First-principles data

## amorphous SiO2 with 4.1 OH per nm², H2 adsorbed on a full inhibitor layer of 2,2,6,6-tetramethyl-3,5-heptanedione (enol) (bound by Hthd + OH* → C11H19O2* + H2O; 1.4 per nm²), 1.45 nm² cell
optB88-vdW//r2SCAN+rVV10 results
remark: r2SCAN+rVV10 missed its lab check on layers' densities and losses; one patch of a glass that a learned potential made; the reference surface relaxed to a lower form; the slab has a lower form
adsorption energy for molecular (undissociated) adsorption, negative if favorable: -0.10 eV